Cu3RhO6 [R3] by r2SCAN meta-GGA => site moments (Rh) 0.18 μB
Hf4Mn3Ir [No. 47] by r2SCAN meta-GGA => site moments (Ir) 0.21 μB
BaMn2FeSi2O9 [No. 5] by r2SCAN+U => site moments (Fe) -3.85 μB
Ni4IrPt3 [No. 12] by r2SCAN meta-GGA => site moments (Ir) 0.84 μB